Calculated properties

PBEsol+D3(BJ)+U gives MgHg2Zn2Se5 in Imm2 an electron band mass of 0.05 m0.
PBEsol predicts that KAcPb2Se4 in I4/mmm has an electron band mass of 0.15 m0.
r2SCAN gives PtNa2I6 in R-3 an electron band mass of 1.57 m0.
WC predicts that LaRbSe2 in R-3m has an electron band mass of 0.62 m0.
r2SCAN predicts that AuRb2Br in R-3m has an electron band mass of 0.41 m0.
r2SCAN predicts that BiScKCsS4 in P2/m (remark: doubtful) has an electron band mass of 0.81 m0.
PBEsol gives GaAgSO5 in C2/c an electron band mass of 0.40 m0.
PBEsol predicts that BaRaSr4S6 in C2/m (remark: doubtful) has an electron band mass of 0.42 m0.
PBEsol gives BiInRb2Br5Cl in P1 an electron band mass of 0.34 m0.
r2SCAN gives Al2RbKS4 in Pm an electron band mass of 0.39 m0.
PBEsol predicts that Cd2PbS2Se in Cmc21 has an electron band mass of 0.65 m0.
mTASK predicts that AlAuHf in F-43m has an electron band mass of 0.39 m0.
rVV10 predicts that Bi2Sr3Se4Te2 in R-3m has an electron band mass of 0.16 m0.
LDA predicts that Cs2MgI2Br2 in I4/mmm has an electron band mass of 0.36 m0.
PBEsol gives AlAuS2 in P2/c an electron band mass of 0.25 m0.
r2SCAN gives NbSnAsO6 in P312 an electron band mass of 0.96 m0.
HSE06 predicts that TiK2Cs2Te4 in C222 (remark: doubtful) has an electron band mass of 5.38 m0.
PBEsol predicts that ZnB2SiO6 in R-3 has an electron band mass of 0.69 m0.
HSE06+D3(BJ) gives RuNO2F6 in Cmmm (remark: doubtful) an electron band mass of 5.94 m0.
r2SCAN predicts that Pb4SSe3 in Pmmm (remark: doubtful) has an electron band mass of 0.16 m0.
LDA gives Ca2SiSe2S2 in Cc an electron band mass of 0.63 m0.
r2SCAN gives YTeH in P-6m2 (remark: doubtful) an electron band mass of 0.36 m0.
PBEsol predicts that MgBePb2P4 in I-4 (remark: doubtful: the gap is so narrow that the bands may be inverted) has an electron band mass of 0.21 m0.
LDA gives AgKTe in P-6m2 an electron band mass of 0.07 m0.